benzotriazole adsorbed on amorphous SiO2 with 4.1 Si-CH3 per nm², not dissociated, surface concentration 0.69E14 cm-2 by r2SCAN+rVV10 (remark: not checked against measurements; one small patch, and a learned potential made the glass) => adsorption energy, defined as E(adsorbate/surface) − E(surface) − E(free adsorbate) -0.88 eV
2,2,6,6-tetramethyl-3,5-heptanedione (enol) adsorbed on Si0.5Ge0.5(100)-(2×1), with one H on each dimer atom, not dissociated, surface concentration 0.41E14 cm-2 by ωB97M-V//r2SCAN+rVV10 (remark: not checked against measurements; one random arrangement of the alloy; at best metastable, as a reacted form is lower in r2SCAN+rVV10) => adsorption energy, defined as E(adsorbate/surface) − E(surface) − E(free adsorbate) -0.64 eV
CF4 adsorbed on hydroxylated monoclinic ZrO2(-111) with 4.5 × 10¹⁴ bridging OH per cm², not dissociated, surface concentration 0.75E14 cm-2 by rev-vdW-DF2//r2SCAN+rVV10 (remark: not checked against measurements) => adsorption energy, defined as E(adsorbate/surface) − E(surface) − E(free adsorbate) -0.24 eV
TaCl5 adsorption complex on hydroxylated m-HfO2(-111) (2.3 terminal OH/nm², 2.3 bridging OH/nm², 2.3 H2O/nm²), not dissociated, surface concentration 0.76E14 cm-2 by r2SCAN+rVV10 (remark: not checked against measurements; a bond of the surface opens) => adsorption energy, defined as E(adsorbate/surface) − E(surface) − E(free adsorbate) -2.62 eV
SiH4 adsorbate on Cu(111) by rev-vdW-DF2 (remark: this method missed its lab check) => energy of adsorption (negative = exothermic) -0.28 eV
SiMe3(NMe2) adsorbed on β-Si3N4(0001) with 6.0 OH and 6.0 NH per nm², not dissociated, surface concentration 0.67E14 cm-2 by CCSD(T)-corrected RPA+rSE//r2SCAN+rVV10 (remark: not checked against measurements; the surface is metastable, as it has a lower form) => adsorption energy, defined as E(adsorbate/surface) − E(surface) − E(free adsorbate) -0.79 eV
Al(CH3O)(CH3)2 surface species on an Al3Ta(110) slab with aluminum termination by rev-vdW-DF2 (remark: this method missed its lab check) => energy of adsorption (negative = exothermic) -2.00 eV, formation energy w.r.t. Al(s) + CH4(g) + H2O(g) + H2(g) -0.34 eV
SiH4* on Ir(111) at an acac precoverage of 1.9 nm⁻², 1.61 nm² cell, acac: acetylacetonate by rev-vdW-DF2 (remark: this method missed its lab check on clean surfaces; an adsorbed state may be short-lived; it may split as it lands) => energy of adsorption (negative = exothermic) -0.20 eV